With r²SCAN+rVV10, we obtain for CsSnSe3 in P-1 (absolute temperature 300 K) an ω at 50% κph accumulation of 21 cm⁻¹ and an ω at 90% κph accumulation of 99 cm⁻¹.

With r²SCAN+U and HSE06, we obtain for AgMo3O6(PO4)2 in P21/m an εs of 11.